formula & symmetry & theory & modulus of rigidity (G) [GPa] & Young's modulus of elasticity [GPa] \\
\hline
ZrB & R$\bar{3}$m & PBEsol & 91 & 230 \\
Cu2TcI6 & R-3 & r2SCAN+rVV10 & 11 & 27 \\
Zr2Ni2As3 & C2/m & r²SCAN & 59 & 155 \\
Sn$_{2}$Al$_{2}$O$_{7}$ & C2/c & r²SCAN & 50 & 131 \\
NiNb$_{3}$ & Fm$\bar{3}$m & r2SCAN+rVV10 & 71 & 189 \\
InNbHf$_{2}$ & Cmcm & r2SCAN+rVV10 & 53 & 138 \\
Zr$_{8}$ScYN$_{10}$ & P4/m & r²SCAN & 162 & 400 \\
Cu$_{9}$Mn$_{3}$Pr$_{2}$As$_{7}$ & P$\bar{6}$ & r²SCAN & 45 & 118 \\
La5Si2Bi2 & Cmce & r2SCAN+rVV10 & 22 & 58 \\
Cu3SiSe4 & I-42m & r²SCAN & 27 & 72 \\
cesium magnesium bromide & #194 & r2SCAN+rVV10 & 8 & 21 \\
Ga$_{2}$La & P6/mmm & r2SCAN+rVV10 & 60 & 141 \\
AgCu$_{4}$Sm & F$\bar{4}$3m & r²SCAN & 39 & 106 \\
SnAg$_{5}$Mg$_{2}$ & Pbam & r²SCAN & 21 & 58 \\
PdSrF$_{4}$ & I4/mcm & PBEsol & 23 & 62 \\
Hf3ZrN & Pmn21 & r²SCAN & 74 & 188 \\
AlIn$_{2}$Sb$_{3}$ & I$\bar{4}$m2 & r2SCAN+rVV10 & 25 & 65 \\
LiNbO3-type TiMnO$_{3}$ & - & r2SCAN+U+rVV10 & 79 & 206 \\
Hf$_{3}$AlN$_{2}$ & P6$_{3}$/mmc & r²SCAN & 140 & 338 \\
FeMg$_{3}$Sc$_{4}$ & P4/mmm & r²SCAN & 25 & 65 \\
Zn$_{7}$Mo & Fm$\bar{3}$m & PBEsol & 51 & 133 \\
GaZnPS & R3m & r2SCAN+rVV10 & 46 & 118 \\
Ni3Si2O5(OH)4 & P31m & r2SCAN+U+rVV10 & 34 & 90 \\
ilmenite-type TiZnO$_{3}$ & R$\bar{3}$ & r²SCAN & 63 & 170 \\